Relaxed structures from a DFT study of these cases:
- a 2-atom Mo cluster on bare monoclinic WO3(001)
- a single Mo adatom on bare monoclinic WO3(001)
- a 3-atom Mo cluster on bare monoclinic WO3(001)
- a 4-atom Mo cluster on bare monoclinic WO3(001)
- a 5-atom Mo cluster on bare monoclinic WO3(001)
- a 6-atom Mo cluster on bare monoclinic WO3(001)

They can include metastable forms and reference structures, such as a clean host or a free molecule. Learned potentials proposed many of the starting structures, and made any amorphous part.

A slab (Mo2O96W32, net moment 1.9 μB), relaxed in r2SCAN+rVV10 with the first 64 atoms held:
130
Lattice="10.4162 0 0 -0.0416 10.4161 0 0 0 34.3" pbc="T T F"
O 4.424 1.112 2
O 9.318 1.441 2.007
O 9.612 6.32 2
O 4.089 6.649 2.007
W 4.149 1.048 3.661
W 9.276 1.123 3.662
O 8.126 4.812 3.746
O 2.88 4.854 3.699
W 4.048 6.331 3.662
W 9.336 6.256 3.661
O 2.897 10.02 3.746
O 8.067 10.062 3.699
O 2.665 2.281 3.782
O 5.56 5.126 3.781
O 7.852 7.489 3.782
O 0.332 10.335 3.781
O 7.857 2.3 4.171
O 0.109 2.528 4.24
O 5.28 2.56 4.194
O 0.368 5.108 4.168
O 2.628 7.508 4.171
O 5.297 7.736 4.24
O 0.051 7.768 4.194
O 5.555 10.316 4.168
W 1.564 3.659 4.407
W 6.673 3.763 4.408
W 6.751 8.867 4.407
W 1.444 8.971 4.408
O 9.296 0.739 5.964
O 3.805 1.02 5.976
O 4.067 5.947 5.964
O 8.992 6.228 5.976
O 1.916 3.687 6.095
O 6.723 4.072 6.104
O 7.103 8.895 6.095
O 1.494 9.28 6.104
W 4.214 0.994 7.665
W 9.344 1.102 7.664
O 0.459 2.131 7.727
O 5.624 2.179 7.666
O 8.207 2.538 7.728
O 0.05 4.708 7.725
W 9.402 6.202 7.665
W 4.115 6.31 7.664
O 5.646 7.339 7.727
O 0.395 7.387 7.666
O 2.978 7.746 7.728
O 5.237 9.916 7.725
O 3.039 2.491 8.233
O 5.211 4.751 8.222
O 2.626 5.152 8.223
O 8.226 7.699 8.233
O -0.018 9.959 8.222
O 7.813 10.36 8.223
W 1.601 3.622 8.293
W 6.707 3.694 8.293
O 7.883 5.107 8.284
W 6.788 8.83 8.293
W 1.478 8.902 8.293
O 2.654 10.315 8.284
O 4.554 1.029 9.857
O 9.432 1.367 9.868
O 9.741 6.237 9.857
O 4.203 6.575 9.868
O 6.739 3.24 9.976
O 1.199 3.597 9.997
O 1.509 8.455 9.98
O 6.365 8.811 9.985
W 4.143 0.991 11.545
O 3.05 4.731 11.516
W 4.246 6.116 11.54
W 9.306 6.214 11.537
O 7.9 7.37 11.542
O 8.232 9.937 11.528
W 9.465 0.903 11.553
O 2.732 2.149 11.615
O 8.308 4.677 11.603
O 5.751 5.078 11.585
O 3.084 9.879 11.618
O 0.516 10.28 11.613
O 7.992 2.101 12.132
O 5.297 2.48 12.12
W 1.526 3.645 12.148
O 0.456 5.127 12.14
O 2.749 7.292 12.139
O 0.063 7.684 12.147
O 5.663 10.343 12.139
O 0.161 2.436 12.195
W 6.821 3.505 12.18
O 5.317 7.645 12.179
W 1.594 8.71 12.186
W 6.71 8.836 12.168
O 9.447 0.476 13.701
O 4.303 5.665 13.685
O 8.806 6.186 13.69
O 3.796 0.922 13.753
O 2.02 3.694 13.846
O 6.834 3.87 13.883
O 7.147 8.783 13.85
O 1.66 9.101 13.891
O 0.483 2.201 15.148
W 9.346 0.841 15.404
W 4.201 0.883 15.425
W 4.303 6.01 15.372
W 9.202 6.165 15.363
O 0.077 4.771 15.525
O 0.345 7.255 15.464
O 5.673 7.242 15.62
O 3.092 7.471 15.598
O 5.288 9.883 15.607
O 5.545 2.096 15.652
O 8.27 2.316 15.657
W 1.504 3.696 15.939
O 2.815 5 16.006
O 2.933 2.229 16.137
O 8.008 4.958 16.135
W 1.601 8.448 16.121
O 0.116 9.798 16.101
O 7.938 10.195 16.07
W 6.819 3.476 16.22
O 5.369 4.702 16.157
O 8.254 7.548 16.152
W 6.742 8.713 16.198
O 2.796 10.114 16.316
Mo 1.287 1.033 16.556
O 1.195 3.771 17.761
O 1.552 8.103 17.779
O 6.888 3.144 17.878
O 6.414 8.745 17.855
Mo 0.579 2.037 18.412

A slab (Mo2O96W32, net moment 1 μB), relaxed in r2SCAN+rVV10 with the first 64 atoms held:
130
Lattice="10.4162 0 0 -0.0416 10.4161 0 0 0 34.3" pbc="T T F"
O 4.424 1.112 2
O 9.318 1.441 2.007
O 9.612 6.32 2
O 4.089 6.649 2.007
W 4.149 1.048 3.661
W 9.276 1.123 3.662
O 8.126 4.812 3.746
O 2.88 4.854 3.699
W 4.048 6.331 3.662
W 9.336 6.256 3.661
O 2.897 10.02 3.746
O 8.067 10.062 3.699
O 2.665 2.281 3.782
O 5.56 5.126 3.781
O 7.852 7.489 3.782
O 0.332 10.335 3.781
O 7.857 2.3 4.171
O 0.109 2.528 4.24
O 5.28 2.56 4.194
O 0.368 5.108 4.168
O 2.628 7.508 4.171
O 5.297 7.736 4.24
O 0.051 7.768 4.194
O 5.555 10.316 4.168
W 1.564 3.659 4.407
W 6.673 3.763 4.408
W 6.751 8.867 4.407
W 1.444 8.971 4.408
O 9.296 0.739 5.964
O 3.805 1.02 5.976
O 4.067 5.947 5.964
O 8.992 6.228 5.976
O 1.916 3.687 6.095
O 6.723 4.072 6.104
O 7.103 8.895 6.095
O 1.494 9.28 6.104
W 4.214 0.994 7.665
W 9.344 1.102 7.664
O 0.459 2.131 7.727
O 5.624 2.179 7.666
O 8.207 2.538 7.728
O 0.05 4.708 7.725
W 9.402 6.202 7.665
W 4.115 6.31 7.664
O 5.646 7.339 7.727
O 0.395 7.387 7.666
O 2.978 7.746 7.728
O 5.237 9.916 7.725
O 3.039 2.491 8.233
O 5.211 4.751 8.222
O 2.626 5.152 8.223
O 8.226 7.699 8.233
O -0.018 9.959 8.222
O 7.813 10.36 8.223
W 1.601 3.622 8.293
W 6.707 3.694 8.293
O 7.883 5.107 8.284
W 6.788 8.83 8.293
W 1.478 8.902 8.293
O 2.654 10.315 8.284
O 4.554 1.029 9.857
O 9.432 1.367 9.868
O 9.741 6.237 9.857
O 4.203 6.575 9.868
O 6.758 3.29 10.015
O 1.183 3.631 10.01
O 1.489 8.467 10.003
O 6.419 8.794 10.029
W 4.136 1.032 11.546
W 9.463 0.956 11.547
O 2.697 2.182 11.483
W 4.228 6.16 11.544
W 9.391 6.228 11.543
O 3.041 4.727 11.556
O 7.903 7.296 11.641
O 3.056 9.865 11.574
O 8.242 9.92 11.593
O 0.482 10.278 11.648
O 8.335 4.688 11.693
O 5.72 5.067 11.658
O 7.951 2.08 12.087
O 5.313 2.485 12.122
W 6.849 3.548 12.123
W 1.561 3.631 12.121
O 0.471 5.112 12.138
O 2.715 7.298 12.103
O 0.058 7.691 12.113
W 1.611 8.758 12.134
W 6.744 8.824 12.098
O 5.645 10.289 12.137
O 0.143 2.44 12.167
O 5.315 7.644 12.16
O 3.512 0.977 13.501
O 4.139 5.757 13.647
O 9.433 0.6 13.715
O 1.929 3.621 13.902
O 6.995 3.899 13.904
O 7.225 8.639 13.862
O 1.559 9.04 13.919
O 9.164 6.14 14.032
O 5.324 9.735 14.821
W 4.466 0.877 14.996
O 5.931 1.961 14.974
W 4.192 6.064 15.334
W 9.477 0.869 15.41
O 0.559 2.065 15.528
O 3.027 7.561 15.505
O 3.469 2.472 15.748
W 9.329 6.128 15.725
O 5.601 7.228 15.677
O 5.35 4.655 15.796
W 6.749 8.764 15.812
O 2.842 10.362 15.816
O 8.399 2.342 15.873
W 6.829 3.462 15.891
O 7.947 10.217 15.88
W 1.655 3.518 15.959
W 1.619 8.732 16
O 0.198 4.671 16.075
O 2.81 5.063 16.083
O 0.383 7.331 16.091
O 0.144 9.978 16.111
O 7.976 4.896 16.329
O 8.138 7.558 16.26
O 5.798 9.427 17.26
O 6.043 2.777 17.393
Mo 3.973 10.306 17.431
Mo 4.072 2.176 17.595
O 2.059 2.976 17.627
O 2.212 8.953 17.665

A slab (Mo2O96W32, net moment 1.5 μB), relaxed in r2SCAN+rVV10 with the first 64 atoms held:
130
Lattice="10.4162 0 0 -0.0416 10.4161 0 0 0 34.3" pbc="T T F"
O 4.424 1.112 2
O 9.318 1.441 2.007
O 9.612 6.32 2
O 4.089 6.649 2.007
W 4.149 1.048 3.661
W 9.276 1.123 3.662
O 8.126 4.812 3.746
O 2.88 4.854 3.699
W 4.048 6.331 3.662
W 9.336 6.256 3.661
O 2.897 10.02 3.746
O 8.067 10.062 3.699
O 2.665 2.281 3.782
O 5.56 5.126 3.781
O 7.852 7.489 3.782
O 0.332 10.335 3.781
O 7.857 2.3 4.171
O 0.109 2.528 4.24
O 5.28 2.56 4.194
O 0.368 5.108 4.168
O 2.628 7.508 4.171
O 5.297 7.736 4.24
O 0.051 7.768 4.194
O 5.555 10.316 4.168
W 1.564 3.659 4.407
W 6.673 3.763 4.408
W 6.751 8.867 4.407
W 1.444 8.971 4.408
O 9.296 0.739 5.964
O 3.805 1.02 5.976
O 4.067 5.947 5.964
O 8.992 6.228 5.976
O 1.916 3.687 6.095
O 6.723 4.072 6.104
O 7.103 8.895 6.095
O 1.494 9.28 6.104
W 4.214 0.994 7.665
W 9.344 1.102 7.664
O 0.459 2.131 7.727
O 5.624 2.179 7.666
O 8.207 2.538 7.728
O 0.05 4.708 7.725
W 9.402 6.202 7.665
W 4.115 6.31 7.664
O 5.646 7.339 7.727
O 0.395 7.387 7.666
O 2.978 7.746 7.728
O 5.237 9.916 7.725
O 3.039 2.491 8.233
O 5.211 4.751 8.222
O 2.626 5.152 8.223
O 8.226 7.699 8.233
O -0.018 9.959 8.222
O 7.813 10.36 8.223
W 1.601 3.622 8.293
W 6.707 3.694 8.293
O 7.883 5.107 8.284
W 6.788 8.83 8.293
W 1.478 8.902 8.293
O 2.654 10.315 8.284
O 4.554 1.029 9.857
O 9.432 1.367 9.868
O 9.741 6.237 9.857
O 4.203 6.575 9.868
O 6.756 3.281 10.02
O 1.185 3.588 10
O 1.526 8.468 9.995
O 6.391 8.816 10.028
W 4.186 1.029 11.543
W 9.46 0.961 11.545
O 3.015 4.723 11.512
W 4.185 6.15 11.544
O 2.708 2.124 11.594
W 9.406 6.25 11.55
O 7.907 7.357 11.579
O 3.09 9.897 11.633
O 8.22 9.952 11.59
O 0.48 10.277 11.61
O 8.289 4.701 11.702
O 5.696 5.055 11.656
O 7.955 2.103 12.143
O 5.306 2.475 12.107
W 1.553 3.609 12.146
W 6.839 3.569 12.115
O 0.445 5.101 12.133
O 2.74 7.296 12.136
O 0.083 7.699 12.101
W 1.627 8.791 12.145
W 6.739 8.809 12.084
O 0.116 2.426 12.182
O 5.337 7.616 12.198
O 5.632 10.287 12.157
O 9.508 0.494 13.749
O 4.141 5.582 13.671
O 8.953 6.251 13.677
O 3.734 1.017 13.753
O 1.94 3.567 13.854
O 6.783 3.844 13.948
O 7.211 8.787 13.877
O 1.647 9.159 13.859
O 5.674 7.29 15.23
W 4.189 6.086 15.313
W 9.459 6.208 15.316
W 9.536 0.804 15.433
W 4.044 0.997 15.435
O 0.437 7.373 15.41
O 3.108 7.56 15.524
O 8.26 2.255 15.626
O 0.148 4.768 15.563
O 5.342 10.018 15.577
O 0.413 2.102 15.713
O 5.536 2.152 15.733
W 6.724 8.874 15.796
W 6.877 3.4 15.894
O 2.831 5.019 16.034
O 8.021 5.019 15.989
O 2.997 2.346 16.149
W 1.665 8.698 16.129
O 0.195 9.922 16.133
O 8.014 10.179 16.104
W 1.559 3.583 16.171
O 5.464 4.947 16.235
O 2.858 10.168 16.201
O 8.354 7.444 16.258
Mo 6.837 6.261 17.147
O 6.343 8.246 17.461
O 6.971 3.441 17.732
O 1.251 3.671 17.833
O 1.65 8.234 17.756
Mo 7.004 5.028 18.917

A slab (Mo2O96W32, net moment 0.9 μB), relaxed in PBEsol with the first 64 atoms held:
130
Lattice="10.4162 0 0 -0.0416 10.4161 0 0 0 34.3" pbc="T T F"
O 4.424 1.112 2
O 9.318 1.441 2.007
O 9.612 6.32 2
O 4.089 6.649 2.007
W 4.149 1.048 3.661
W 9.276 1.123 3.662
O 8.126 4.812 3.746
O 2.88 4.854 3.699
W 4.048 6.331 3.662
W 9.336 6.256 3.661
O 2.897 10.02 3.746
O 8.067 10.062 3.699
O 2.665 2.281 3.782
O 5.56 5.126 3.781
O 7.852 7.489 3.782
O 0.332 10.335 3.781
O 7.857 2.3 4.171
O 0.109 2.528 4.24
O 5.28 2.56 4.194
O 0.368 5.108 4.168
O 2.628 7.508 4.171
O 5.297 7.736 4.24
O 0.051 7.768 4.194
O 5.555 10.316 4.168
W 1.564 3.659 4.407
W 6.673 3.763 4.408
W 6.751 8.867 4.407
W 1.444 8.971 4.408
O 9.296 0.739 5.964
O 3.805 1.02 5.976
O 4.067 5.947 5.964
O 8.992 6.228 5.976
O 1.916 3.687 6.095
O 6.723 4.072 6.104
O 7.103 8.895 6.095
O 1.494 9.28 6.104
W 4.214 0.994 7.665
W 9.344 1.102 7.664
O 0.459 2.131 7.727
O 5.624 2.179 7.666
O 8.207 2.538 7.728
O 0.05 4.708 7.725
W 9.402 6.202 7.665
W 4.115 6.31 7.664
O 5.646 7.339 7.727
O 0.395 7.387 7.666
O 2.978 7.746 7.728
O 5.237 9.916 7.725
O 3.039 2.491 8.233
O 5.211 4.751 8.222
O 2.626 5.152 8.223
O 8.226 7.699 8.233
O -0.018 9.959 8.222
O 7.813 10.36 8.223
W 1.601 3.622 8.293
W 6.707 3.694 8.293
O 7.883 5.107 8.284
W 6.788 8.83 8.293
W 1.478 8.902 8.293
O 2.654 10.315 8.284
O 4.554 1.029 9.857
O 9.432 1.367 9.868
O 9.741 6.237 9.857
O 4.203 6.575 9.868
O 6.749 3.329 10.033
O 1.219 3.628 10.027
O 1.479 8.505 10.02
O 6.454 8.795 10.044
O 2.724 2.192 11.54
W 4.2 1.008 11.568
W 9.435 1.008 11.567
O 3.046 4.744 11.604
W 4.195 6.215 11.564
W 9.439 6.214 11.558
O 3.044 9.884 11.599
O 8.246 9.936 11.642
O 8.33 4.712 11.719
O 5.702 5.081 11.728
O 7.928 7.304 11.685
O 0.466 10.295 11.711
O 7.951 2.11 12.059
O 5.33 2.478 12.125
W 1.603 3.606 12.123
W 6.83 3.601 12.124
O 0.48 5.109 12.128
O 2.711 7.328 12.079
O 0.065 7.695 12.12
O 5.323 7.654 12.144
W 1.587 8.809 12.146
W 6.79 8.797 12.102
O 5.648 10.279 12.131
O 0.146 2.452 12.158
O 3.536 0.983 13.505
O 9.405 0.684 13.742
O 4.122 5.859 13.673
O 1.9 3.623 13.94
O 7.021 3.875 13.93
O 7.197 8.626 13.898
O 1.559 9.025 13.955
O 9.2 6.158 14.086
O 5.333 9.746 14.844
W 4.47 0.892 15.016
O 5.931 1.972 14.992
W 9.466 0.899 15.45
W 4.191 6.09 15.376
O 0.529 2.096 15.588
O 3.003 7.569 15.582
O 3.451 2.467 15.752
O 5.359 4.679 15.769
W 9.328 6.15 15.788
O 5.573 7.257 15.788
W 6.735 8.787 15.833
O 2.853 10.365 15.824
W 6.826 3.474 15.893
O 7.948 10.217 15.902
O 8.375 2.341 15.965
W 1.653 3.545 15.972
W 1.612 8.758 16.027
O 0.204 4.703 16.132
O 2.821 5.067 16.117
O 0.142 10.002 16.125
O 0.373 7.36 16.172
O 8.13 7.567 16.288
O 7.98 4.915 16.353
O 5.759 9.496 17.273
O 5.968 2.78 17.382
Mo 3.95 10.305 17.45
Mo 4.057 2.181 17.579
O 2.099 2.972 17.641
O 2.214 9.042 17.703

A slab (Mo2O96W32, net moment 0.9 μB), relaxed in rev-vdW-DF2 with the first 64 atoms held:
130
Lattice="10.4162 0 0 -0.0416 10.4161 0 0 0 34.3" pbc="T T F"
O 4.424 1.112 2
O 9.318 1.441 2.007
O 9.612 6.32 2
O 4.089 6.649 2.007
W 4.149 1.048 3.661
W 9.276 1.123 3.662
O 8.126 4.812 3.746
O 2.88 4.854 3.699
W 4.048 6.331 3.662
W 9.336 6.256 3.661
O 2.897 10.02 3.746
O 8.067 10.062 3.699
O 2.665 2.281 3.782
O 5.56 5.126 3.781
O 7.852 7.489 3.782
O 0.332 10.335 3.781
O 7.857 2.3 4.171
O 0.109 2.528 4.24
O 5.28 2.56 4.194
O 0.368 5.108 4.168
O 2.628 7.508 4.171
O 5.297 7.736 4.24
O 0.051 7.768 4.194
O 5.555 10.316 4.168
W 1.564 3.659 4.407
W 6.673 3.763 4.408
W 6.751 8.867 4.407
W 1.444 8.971 4.408
O 9.296 0.739 5.964
O 3.805 1.02 5.976
O 4.067 5.947 5.964
O 8.992 6.228 5.976
O 1.916 3.687 6.095
O 6.723 4.072 6.104
O 7.103 8.895 6.095
O 1.494 9.28 6.104
W 4.214 0.994 7.665
W 9.344 1.102 7.664
O 0.459 2.131 7.727
O 5.624 2.179 7.666
O 8.207 2.538 7.728
O 0.05 4.708 7.725
W 9.402 6.202 7.665
W 4.115 6.31 7.664
O 5.646 7.339 7.727
O 0.395 7.387 7.666
O 2.978 7.746 7.728
O 5.237 9.916 7.725
O 3.039 2.491 8.233
O 5.211 4.751 8.222
O 2.626 5.152 8.223
O 8.226 7.699 8.233
O -0.018 9.959 8.222
O 7.813 10.36 8.223
W 1.601 3.622 8.293
W 6.707 3.694 8.293
O 7.883 5.107 8.284
W 6.788 8.83 8.293
W 1.478 8.902 8.293
O 2.654 10.315 8.284
O 4.554 1.029 9.857
O 9.432 1.367 9.868
O 9.741 6.237 9.857
O 4.203 6.575 9.868
O 6.754 3.296 10.033
O 1.189 3.628 10.027
O 1.486 8.476 10.021
O 6.426 8.792 10.048
O 2.678 2.143 11.518
W 4.171 1.016 11.567
W 9.453 0.973 11.565
O 3.077 4.692 11.575
W 4.214 6.179 11.563
W 9.419 6.214 11.561
O 3.09 9.834 11.615
O 8.278 9.885 11.614
O 8.373 4.656 11.719
O 5.748 5.096 11.703
O 7.884 7.255 11.678
O 0.513 10.309 11.685
O 7.924 2.049 12.096
O 5.292 2.503 12.145
W 1.585 3.612 12.145
W 6.847 3.567 12.143
O 2.685 7.268 12.114
O 0.029 7.717 12.136
W 6.77 8.803 12.119
O 0.115 2.465 12.195
O 0.511 5.137 12.157
O 5.289 7.668 12.184
W 1.602 8.776 12.165
O 5.679 10.307 12.162
O 3.515 0.975 13.538
O 9.437 0.591 13.746
O 4.14 5.767 13.679
O 1.937 3.612 13.946
O 7.023 3.878 13.946
O 7.227 8.621 13.908
O 1.559 9.027 13.969
O 9.179 6.123 14.1
O 5.302 9.69 14.871
W 4.47 0.862 15.039
O 5.959 1.919 15.01
W 4.203 6.049 15.382
W 9.493 0.857 15.454
O 0.591 2.031 15.568
O 3.044 7.564 15.559
O 3.495 2.458 15.813
O 5.346 4.616 15.818
W 9.336 6.111 15.806
O 5.62 7.195 15.771
O 8.43 2.339 15.944
W 6.842 3.439 15.931
W 6.753 8.756 15.863
O 7.938 10.22 15.922
O 2.842 10.361 15.889
W 1.672 3.502 16.016
O 0.192 4.636 16.149
W 1.632 8.719 16.067
O 2.81 5.061 16.151
O 0.408 7.298 16.181
O 0.136 9.951 16.182
O 8.162 7.561 16.33
O 7.969 4.897 16.408
O 5.788 9.437 17.325
O 6.027 2.733 17.437
Mo 3.974 10.282 17.512
Mo 4.088 2.15 17.666
O 2.086 2.944 17.697
O 2.227 8.951 17.752

A slab (Mo2O96W32, net moment 1.2 μB), relaxed in PBEsol with the first 64 atoms held:
130
Lattice="10.4162 0 0 -0.0416 10.4161 0 0 0 34.3" pbc="T T F"
O 4.424 1.112 2
O 9.318 1.441 2.007
O 9.612 6.32 2
O 4.089 6.649 2.007
W 4.149 1.048 3.661
W 9.276 1.123 3.662
O 8.126 4.812 3.746
O 2.88 4.854 3.699
W 4.048 6.331 3.662
W 9.336 6.256 3.661
O 2.897 10.02 3.746
O 8.067 10.062 3.699
O 2.665 2.281 3.782
O 5.56 5.126 3.781
O 7.852 7.489 3.782
O 0.332 10.335 3.781
O 7.857 2.3 4.171
O 0.109 2.528 4.24
O 5.28 2.56 4.194
O 0.368 5.108 4.168
O 2.628 7.508 4.171
O 5.297 7.736 4.24
O 0.051 7.768 4.194
O 5.555 10.316 4.168
W 1.564 3.659 4.407
W 6.673 3.763 4.408
W 6.751 8.867 4.407
W 1.444 8.971 4.408
O 9.296 0.739 5.964
O 3.805 1.02 5.976
O 4.067 5.947 5.964
O 8.992 6.228 5.976
O 1.916 3.687 6.095
O 6.723 4.072 6.104
O 7.103 8.895 6.095
O 1.494 9.28 6.104
W 4.214 0.994 7.665
W 9.344 1.102 7.664
O 0.459 2.131 7.727
O 5.624 2.179 7.666
O 8.207 2.538 7.728
O 0.05 4.708 7.725
W 9.402 6.202 7.665
W 4.115 6.31 7.664
O 5.646 7.339 7.727
O 0.395 7.387 7.666
O 2.978 7.746 7.728
O 5.237 9.916 7.725
O 3.039 2.491 8.233
O 5.211 4.751 8.222
O 2.626 5.152 8.223
O 8.226 7.699 8.233
O -0.018 9.959 8.222
O 7.813 10.36 8.223
W 1.601 3.622 8.293
W 6.707 3.694 8.293
O 7.883 5.107 8.284
W 6.788 8.83 8.293
W 1.478 8.902 8.293
O 2.654 10.315 8.284
O 4.554 1.029 9.857
O 9.432 1.367 9.868
O 9.741 6.237 9.857
O 4.203 6.575 9.868
O 6.753 3.323 10.037
O 1.22 3.58 10.012
O 1.521 8.506 10.009
O 6.426 8.806 10.043
W 4.23 1.013 11.562
W 9.436 1.007 11.564
O 3.033 4.729 11.55
W 4.157 6.197 11.562
W 9.456 6.231 11.567
O 7.928 7.358 11.647
O 8.232 9.962 11.636
O 2.732 2.127 11.658
O 8.292 4.723 11.743
O 5.687 5.076 11.724
O 3.082 9.918 11.67
O 0.468 10.301 11.67
O 7.957 2.128 12.124
O 5.317 2.48 12.098
W 6.819 3.612 12.123
O 0.471 5.103 12.101
O 2.731 7.322 12.107
O 0.092 7.705 12.095
W 6.774 8.79 12.086
O 5.644 10.287 12.134
O 0.124 2.444 12.173
W 1.594 3.588 12.161
O 5.337 7.629 12.196
W 1.605 8.839 12.164
O 4.098 5.665 13.699
O 9.059 6.247 13.704
O 9.49 0.582 13.785
O 3.825 1.018 13.784
O 1.904 3.589 13.891
O 7.173 8.804 13.916
O 1.644 9.133 13.897
O 6.774 3.808 13.983
O 5.635 7.333 15.276
W 4.162 6.119 15.359
W 9.474 6.224 15.373
W 9.526 0.846 15.482
W 4.072 1.012 15.484
O 0.422 7.412 15.527
O 3.074 7.568 15.636
O 8.247 2.268 15.736
O 0.157 4.802 15.691
O 5.364 10.05 15.677
O 0.392 2.147 15.788
O 5.531 2.178 15.833
W 6.744 8.885 15.823
W 6.872 3.44 15.922
O 8.004 5.054 15.988
O 2.842 5.012 16.079
O 8.035 10.183 16.144
O 2.987 2.35 16.159
W 1.566 3.591 16.245
W 1.657 8.741 16.211
O 0.21 9.975 16.163
O 2.873 10.185 16.235
O 5.463 4.976 16.252
O 8.325 7.456 16.283
Mo 6.792 6.3 17.126
O 6.366 8.217 17.511
O 6.97 3.554 17.792
O 1.31 3.655 17.923
O 1.634 8.333 17.859
Mo 6.939 5.122 18.907

A slab (Mo2O96W32, net moment 1.2 μB), relaxed in rev-vdW-DF2 with the first 64 atoms held:
130
Lattice="10.4162 0 0 -0.0416 10.4161 0 0 0 34.3" pbc="T T F"
O 4.424 1.112 2
O 9.318 1.441 2.007
O 9.612 6.32 2
O 4.089 6.649 2.007
W 4.149 1.048 3.661
W 9.276 1.123 3.662
O 8.126 4.812 3.746
O 2.88 4.854 3.699
W 4.048 6.331 3.662
W 9.336 6.256 3.661
O 2.897 10.02 3.746
O 8.067 10.062 3.699
O 2.665 2.281 3.782
O 5.56 5.126 3.781
O 7.852 7.489 3.782
O 0.332 10.335 3.781
O 7.857 2.3 4.171
O 0.109 2.528 4.24
O 5.28 2.56 4.194
O 0.368 5.108 4.168
O 2.628 7.508 4.171
O 5.297 7.736 4.24
O 0.051 7.768 4.194
O 5.555 10.316 4.168
W 1.564 3.659 4.407
W 6.673 3.763 4.408
W 6.751 8.867 4.407
W 1.444 8.971 4.408
O 9.296 0.739 5.964
O 3.805 1.02 5.976
O 4.067 5.947 5.964
O 8.992 6.228 5.976
O 1.916 3.687 6.095
O 6.723 4.072 6.104
O 7.103 8.895 6.095
O 1.494 9.28 6.104
W 4.214 0.994 7.665
W 9.344 1.102 7.664
O 0.459 2.131 7.727
O 5.624 2.179 7.666
O 8.207 2.538 7.728
O 0.05 4.708 7.725
W 9.402 6.202 7.665
W 4.115 6.31 7.664
O 5.646 7.339 7.727
O 0.395 7.387 7.666
O 2.978 7.746 7.728
O 5.237 9.916 7.725
O 3.039 2.491 8.233
O 5.211 4.751 8.222
O 2.626 5.152 8.223
O 8.226 7.699 8.233
O -0.018 9.959 8.222
O 7.813 10.36 8.223
W 1.601 3.622 8.293
W 6.707 3.694 8.293
O 7.883 5.107 8.284
W 6.788 8.83 8.293
W 1.478 8.902 8.293
O 2.654 10.315 8.284
O 4.554 1.029 9.857
O 9.432 1.367 9.868
O 9.741 6.237 9.857
O 4.203 6.575 9.868
O 6.754 3.289 10.037
O 1.187 3.583 10.014
O 1.524 8.473 10.01
O 6.394 8.812 10.043
O 3.055 4.684 11.524
W 4.205 1.014 11.563
W 9.454 0.974 11.563
O 2.684 2.082 11.627
W 4.175 6.162 11.561
W 9.429 6.233 11.569
O 7.882 7.314 11.612
O 8.26 9.915 11.609
O 0.512 10.312 11.642
O 8.327 4.667 11.735
O 5.728 5.088 11.7
O 3.125 9.862 11.667
O 5.276 2.501 12.123
W 6.832 3.577 12.141
O 0.488 5.127 12.147
O 0.054 7.726 12.119
W 6.758 8.793 12.103
O 7.926 2.067 12.159
O 0.087 2.454 12.213
W 1.574 3.591 12.173
O 2.708 7.264 12.153
O 5.308 7.639 12.231
W 1.619 8.805 12.176
O 5.67 10.313 12.173
O 4.128 5.566 13.709
O 8.973 6.242 13.714
O 9.521 0.486 13.798
O 3.751 1.013 13.805
O 1.951 3.561 13.894
O 7.219 8.784 13.917
O 1.649 9.155 13.905
O 6.786 3.818 13.996
O 5.695 7.263 15.261
W 4.186 6.076 15.359
W 9.468 6.198 15.369
W 9.55 0.791 15.495
W 4.057 0.988 15.502
O 0.453 7.363 15.477
O 0.143 4.743 15.626
O 3.126 7.57 15.573
O 5.334 9.983 15.631
O 8.292 2.253 15.71
O 0.446 2.08 15.779
O 5.562 2.118 15.816
W 6.739 8.849 15.838
W 6.893 3.4 15.947
O 8.014 5.026 16.044
O 2.821 5.028 16.111
O 3.023 2.356 16.229
W 1.677 8.686 16.222
O 0.196 9.9 16.227
O 8.013 10.173 16.166
W 1.565 3.575 16.263
O 5.461 4.928 16.303
O 8.354 7.434 16.333
O 2.859 10.171 16.297
Mo 6.806 6.256 17.204
O 6.337 8.201 17.531
O 6.989 3.476 17.82
O 1.245 3.658 17.937
O 1.675 8.198 17.856
Mo 6.956 5.047 18.976
